Simulation summary

At the harmonic transition-state theory on optB88-vdW//rev-vdW-DF2 level, the reaction Mo(CH2CHCH2)Cp(CO)2* → Mo(CH2CHCH2)(CO)2* + (Cp)* on Mo(110) precovered with 1.7 (Cp) per nm² (1.75 nm² cell) (remark: the same calculation in rev-vdW-DF2 missed its lab check on clean surfaces' barriers; an adsorbed state may be short-lived; a lower path may have been missed; only an estimate, as no saddle converged; may be too fast, as any rise to the separated fragments isn't counted; DFT didn't follow the whole path) shows a 200 °C forward rate constant, log10(k/s⁻¹) of -11.3, a 300 °C forward rate constant, log10(k/s⁻¹) of -6.7 and a 400 °C forward rate constant, log10(k/s⁻¹) of -3.5.
At the harmonic transition-state theory on optB88-vdW//rev-vdW-DF2 level, the reaction RuCp2* → Ru(cyclo[CCHCHCHCH])(Cp)* + H* on Ru(0001) precovered with 10.1 O per nm² (1.59 nm² cell) (remark: the same calculation in rev-vdW-DF2 missed its lab check on clean surfaces' barriers; includes a transfer of charge that depends on the cell, and is probably overstated; the barrier may be too low, as DFT didn't follow the whole path; may be too fast, as any rise to the separated fragments isn't counted) shows a 200 °C forward rate constant, log10(k/s⁻¹) of 10.6, a 300 °C forward rate constant, log10(k/s⁻¹) of 10.8 and a 400 °C forward rate constant, log10(k/s⁻¹) of 10.9.